DFT results

LiSb3O8 [No. 15] / r2SCAN / theoretical least direct gap 2.22 eV
Hg2W2O7 [No. 13], neutral oxygen-site vacancy, oxygen chemical potential at its upper limit / r2SCAN / defect formation energy 3.35 eV
Sc2GeO2 [No. 139] / r²SCAN+rVV10 / bulk modulus 86 GPa
(101)-oriented dithorium trisulfide surface [No. 62] / r2SCAN (remark: on (101), with the saddle 0.15 eV below the gas) / barrier to splitting gaseous H2 in r2SCAN 0 eV